Calculated properties

PBE+D3(BJ) predicts that TaMoS₄ [No. 8] (+1.5% biaxial strain in the (100) plane) has a volume of 18.2 Å³ per atom.
LDA predicts that MoSSe [No. 186] has a volume of 18.1 Å³ per atom.